Task: estimate the DFT-r2SCAN result for Zr2PdPt [Pmn21, no. 31].
Answer: energy above the hull (EAH) 8 meV per atom